Calculated properties

compound; symmetry; method; remark; ΔHf [eV per atom]; experimental value
rhombohedral H₃Cu₂O₃Cl; R-3m; LDA; doubtful: it includes the strain energy of another functional's geometry; -1.0; Cu4Cl2(OH)6 (atacamite, Pnma): formation enthalpy -396.2 kcal/mol